Simulation summary

WC predicts that SrMgO4 in No. 5 has a computed electronic band gap of 2.78 eV.